Computed values

Within PBE, the orthorhombic TiMo2 (010) surface in Fmmm (6.9 Å thick layer) is found to have an average distance from each atom to its closest neighbor of 2.690 Å, a slab thickness between the outermost nuclei of 4.585 Å and a min. internuclear distance of 2.651 Å.
Within PBE, the trigonal V2Mn (0001) surface in P-3m1 (7.8 Å thick layer) (remark: doubtful) is found to have an average distance from each atom to its closest neighbor of 2.427 Å, a slab thickness between the outermost nuclei of 6.500 Å and a min. internuclear distance of 2.422 Å.
Within PBE, a 2D slab of Si4SeS7 is found to have an average distance from each atom to its closest neighbor of 2.159 Å, a vertical height h between the lowest and highest atoms of 3.234 Å, a unit cell dimension a of 6.030 Å, a b-axis lattice constant of 8.096 Å, a S–neighbour distance averaged over the 2 closest atoms of 2.154 Å and a Se–neighbour distance averaged over the 2 closest atoms of 2.291 Å.
A 2D slab of Zr3TeS5 was studied in PBEsol, where its average distance from each atom to its closest neighbor equals 2.580 Å, its vertical height h between the lowest and highest atoms equals 3.325 Å, its unit cell dimension a equals 6.362 Å, its Te–neighbour distance averaged over the 3 closest atoms equals 2.900 Å and its S–neighbour distance averaged over the 3 closest atoms equals 2.544 Å.
the orthorhombic FeNiB2 (010) surface in Amm2 (7.3 Å thick layer) was studied in PBE, where its average distance from each atom to its closest neighbor equals 1.934 Å, its slab thickness between the outermost nuclei equals 5.800 Å and its min. internuclear distance equals 1.734 Å.
Within PBE, the (110) surface of PtNiSi in F-43m (7.8 Å film) is found to have an average distance from each atom to its closest neighbor of 2.369 Å, a slab thickness between the outermost nuclei of 5.980 Å and a min. internuclear distance of 2.344 Å.
Within r²SCAN, the rhombohedral NaLuS2 (11-20) surface in R-3m (7.7 Å thick layer) is found to have an average distance from each atom to its closest neighbor of 2.619 Å, a slab thickness between the outermost nuclei of 6.003 Å and a min. internuclear distance of 2.530 Å.
Within PBEsol, the (11-20) surface of Co2AsI in P-6m2 (5.4 Å film) is found to have an average distance from each atom to its closest neighbor of 2.326 Å, a slab thickness between the outermost nuclei of 6.495 Å and a min. internuclear distance of 2.278 Å.
Within PBE, the tetragonal NiCuZn2 (110) surface in P4/mmm (7.7 Å thick layer) is found to have an average distance from each atom to its closest neighbor of 2.499 Å, a slab thickness between the outermost nuclei of 5.922 Å and a min. internuclear distance of 2.433 Å.
Within PBE+D3(BJ), a 2D slab of monoclinic ZrSnS4 in P2/m (2 layers thick) is found to have an average distance from each atom to its closest neighbor of 2.557 Å, a vertical height h between the lowest and highest atoms of 8.743 Å and an average interlayer distance d of 5.790 Å.
Within PBEsol, the (100) surface of Hf2Pd in I4/mmm (9.8 Å film) is found to have an average distance from each atom to its closest neighbor of 2.773 Å, a slab thickness between the outermost nuclei of 7.934 Å and a min. internuclear distance of 2.732 Å.
Within PBEsol, the tetragonal Hf3TiC4 (110) surface in P4/mmm (11.4 Å thick layer) is found to have an average distance from each atom to its closest neighbor of 2.207 Å, a slab thickness between the outermost nuclei of 9.211 Å and a min. internuclear distance of 2.079 Å.